{"formula": "GaCeSbO6", "sg": "P312", "case": "temperature: 300, grain: 20, mass of: Ce, mass: 40.0", "xc": "Boltzmann equation in r2SCAN, with Ce's mass set to 40", "mean lattice thermal conductivity at 300 K by the Boltzmann equation in r2SCAN, with one element's mass changed [W/(m K)]": 10.95, "lattice thermal conductivity in its best direction at 300 K by the Boltzmann equation in r2SCAN, with one element's mass changed [W/(m K)]": 11.58, "lattice thermal conductivity in its worst direction at 300 K by the Boltzmann equation in r2SCAN, with one element's mass changed [W/(m K)]": 9.69, "ratio of the best direction's lattice thermal conductivity to the worst's at 300 K by the Boltzmann equation in r2SCAN, with one element's mass changed": 1.19, "mean lattice thermal conductivity with one isotope of each element at 300 K by the Boltzmann equation in r2SCAN, with one element's mass changed [W/(m K)]": 11.00, "mean width of the phonons, as a share of their frequency, at 300 K by the Boltzmann equation in r2SCAN, with one element's mass changed [%]": 1.57}
{"formula": "bismuth magnesium titanium oxide Bi2MgTiO6", "sg": "P2_1/c", "xc": "DFT-r2SCAN", "formation energy [eV/atom]": -2.23}
{"formula": "ordered Mg0.875Cd0.0625Zn0.0625O", "sg": "P4/mmm", "xc": "DFT-HSE06", "theoretical band gap [eV]": 4.56}
{"formula": "magnesium tantalum nitride MgTa2N3", "sg": "P6_3/mcm", "case": "(11-21) surface plane", "xc": "DFT-r2SCAN", "surface energy [J/m2]": 2.64}
{"formula": "nickel iron palladium oxide Ni2FePdO6", "sg": "R3", "xc": "Boltzmann equation in r2SCAN+U", "share of the lattice thermal conductivity that is tunnelling between modes at 300 K by the Boltzmann equation in r2SCAN+U [%]": 2.00, "mean width of the phonons, as a share of their frequency, at 300 K by the Boltzmann equation in r2SCAN+U [%]": 1.20}
{"formula": "intermetallic Ti4GaSn", "sg": "P-6m2", "xc": "r2SCAN+rVV10", "shear modulus [GPa]": 72, "Young's modulus [GPa]": 180}
{"formula": "cadmium neptunium oxide CdNpO4", "sg": "Cmmm", "xc": "HSE06, on the structure from r2SCAN, of the electrons alone, at long wavelengths", "birefringence": 0.442, "refractive index": 2.141}
{"formula": "magnesium boride MgB4", "sg": "Pnma", "xc": "DD-RSH-CAM", "theoretical excess of the least direct gap over the band gap by DD-RSH-CAM [eV]": 0.40}